Simulation summary

Calculations on Al4As2PSb (I-4) with PET-OMAD-S+D3(BJ) (machine-learned potential) yield a volume of 23 Å3/atom.
Calculations on NaLiZnSeS (Cm, No. 8) with DFT (PBEsol) yield an εs of 10.
With r2SCAN meta-GGA, we obtain for Ba2ZrTiO6 (Fm-3m, No. 225) (+1.5% uniaxial strain along [111], other dimensions held) a ΔE vs. the undeformed cell of 2.963 meV/atom and an axial stress under uniaxial loading (tensile positive) of 4.546 GPa.
Calculations on ordered LiTe0.75S0.25 (P1, No. 1) with r2SCAN+D3(BJ)-ATM (remark: doubtful: it includes the strain energy of another functional's geometry) yield an enthalpy of mixing ΔH_mix from the P-1 end members LiS and LiTe of 26.08 meV/atom.
With PET-OMat-S (machine-learned potential), we obtain for ordered Ba2Zn0.5Cd0.5 (Cmmm, No. 65) (-4.5% biaxial strain in the (001) plane) a volume of 43 Å3/atom.
Calculations on MoNb5N6 (P-6m2, No. 187) with r2SCAN meta-GGA yield a volume of 11 Å3/atom.
Calculations on GaSb2O4Br (P4/mmm, No. 123) (on the lattice of InSb2O4Br) with M11 yield a calculated E_gap of 6.6 eV.
With r2SCAN meta-GGA, we obtain for Ca2AgSi (Fm-3m) an incompressibility of 49 GPa.
Calculations on Au2CuSn (P4/mmm, No. 123) with DFT (PBEsol) yield a volume of 17 Å3/atom.
With DFT-LDA, we obtain for InGa2AlAs4 (P3m1, No. 156) a volume of 24 Å3/atom.
Calculations on Co3Cu (I4/mmm, No. 139) with r2SCAN meta-GGA yield a net magnetic moment μ of 1.4 μ_B/atom.
With HSE06 hybrid DFT, we obtain for Co6ZnGaGe4 (P6/mmm) a spin polarisation in the vicinity of the Fermi level of -35.39 %.